Calculated properties

Task: estimate the r2SCAN result for Ce4PuS10 (I4/m).
Answer: theoretical least direct gap 0.73 eV and theoretical band gap with spin-orbit coupling 0.65 eV

Q: What does HSE06 give for Na3CrN3 (Cmc21)?
A: The theoretical least direct gap is 1.57 eV and the theoretical band gap with spin-orbit coupling is 1.37 eV.

Q: What does HSE06 give for Y2O2Te (P63/mmc)?
A: The theoretical least direct gap is 1.50 eV, the theoretical band gap with spin-orbit coupling is 1.19 eV and the theoretical least direct gap with spin-orbit coupling is 1.19 eV.

Task: estimate the HSE06 result for Dy2CuGe4O12 (P-1) (remark: 4f levels left out).
Answer: theoretical least direct gap 4.60 eV

Task: estimate the HSE06 result for Lu2Cu2O2SeS (P4mm).
Answer: theoretical least direct gap 2.35 eV and theoretical band gap with spin-orbit coupling 2.29 eV

Q: What does HSE06 give for NaPdCl4 (P21/c)?
A: The theoretical least direct gap is 2.01 eV.

Q: What does HSE06 give for C10H14F6N2O4V2 (P-1)?
A: The theoretical least direct gap is 2.54 eV.

Q: What does r2SCAN give for CdRuTeO6 (P-31c)?
A: The theoretical least direct gap is 0.36 eV and the theoretical band gap with spin-orbit coupling is 0.34 eV.

Q: What does r2SCAN give for Lu2MoO6 (I41/acd)?
A: The theoretical least direct gap is 2.51 eV.

Q: What does HSE06 give for Ca2AlGeP (P21/m)?
A: The theoretical least direct gap is 0.44 eV, the theoretical band gap with spin-orbit coupling is 0.43 eV and the theoretical least direct gap with spin-orbit coupling is 0.43 eV.

Task: estimate the HSE06 result for Cs2Te (Pnma).
Answer: theoretical least direct gap 2.65 eV, theoretical band gap with spin-orbit coupling 2.51 eV and theoretical least direct gap with spin-orbit coupling 2.51 eV
Measurements on it find a band gap of 3.3 eV and a band gap of 3.2 eV (p-type).

Q: What does HSE06 give for Cs2RbCd2Cl7 (I4/mmm)?
A: The theoretical least direct gap is 4.47 eV and the theoretical band gap with spin-orbit coupling is 3.88 eV.

Task: estimate the HSE06 result for NaY(CN2)2 (Pbcn).
Answer: theoretical least direct gap 5.02 eV and theoretical band gap with spin-orbit coupling 5.01 eV

Task: estimate the HSE06 result for KLa2CuSe4 (Cmcm).
Answer: theoretical least direct gap 1.87 eV and theoretical band gap with spin-orbit coupling 1.77 eV

Q: What does HSE06 give for RbAgPaTe3 (P21/m)?
A: The theoretical least direct gap is 1.45 eV.

Q: What does HSE06 give for Ni3BrCl7 (Cm)?
A: The theoretical least direct gap is 0.59 eV.

Task: estimate the HSE06 result for NaPbBr2Cl (Cmcm).
Answer: theoretical least direct gap 4.41 eV, theoretical band gap with spin-orbit coupling 3.64 eV and theoretical least direct gap with spin-orbit coupling 3.85 eV

Task: estimate the HSE06 result for K3LiCd2H8 (P-3m1).
Answer: theoretical least direct gap 5.12 eV and theoretical band gap with spin-orbit coupling 4.75 eV

Task: estimate the HSE06 result for BaZrF6 (R-3).
Answer: theoretical least direct gap 9.12 eV and theoretical band gap with spin-orbit coupling 8.95 eV

Task: estimate the HSE06 result for RbThReN4 (P21/m).
Answer: theoretical least direct gap 3.51 eV, theoretical band gap with spin-orbit coupling 3.40 eV and theoretical least direct gap with spin-orbit coupling 3.51 eV

Q: What does HSE06 give for RbFeAs2O7 (P-1)?
A: The theoretical least direct gap is 4.23 eV.

Task: estimate the HSE06 result for K6Pb2O5 (P-1).
Answer: theoretical least direct gap 3.08 eV, theoretical band gap with spin-orbit coupling 3.09 eV and theoretical least direct gap with spin-orbit coupling 3.09 eV

Q: What does HSE06 give for Li3Co4O8 (R-3m)?
A: The theoretical least direct gap is 2.78 eV.

Q: What does HSE06 give for Ca2YPtO6 (P21/c)?
A: The theoretical least direct gap is 0.90 eV.

Task: estimate the HSE06 result for TeBr2 (P1).
Answer: theoretical least direct gap 1.92 eV, theoretical band gap with spin-orbit coupling 1.54 eV and theoretical least direct gap with spin-orbit coupling 1.56 eV

Task: estimate the HSE06 result for Ca2TiIrO6 (P21/c).
Answer: theoretical least direct gap 1.17 eV

Task: estimate the HSE06 result for NpCl4 (C2/m).
Answer: theoretical least direct gap 2.85 eV

Task: estimate the HSE06 result for maricite-type NaFePO4.
Answer: theoretical least direct gap 4.07 eV

Task: estimate the r2SCAN+rVV10 result for CdH10C8O12 (P-1).
Answer: theoretical least direct gap 3.07 eV

Q: What does HSE06 give for YCrO3 (R-3c)?
A: The theoretical least direct gap is 4.60 eV.

Task: estimate the HSE06 result for SiS2 (P21/c).
Answer: theoretical least direct gap 4.28 eV and theoretical band gap with spin-orbit coupling 4.28 eV

Task: estimate the HSE06 result for (H3O)SO3Cl (Pnma).
Answer: theoretical least direct gap 6.40 eV and theoretical band gap with spin-orbit coupling 6.39 eV